DFT results

compound  symmetry  method  theoretical band gap Eg [eV]
orthorhombic GaIn3Se3  Pnnm  HSE06  0.76
monoclinic O16RbSr2Th2Ti4V  P2_1/c  r2SCAN  0.14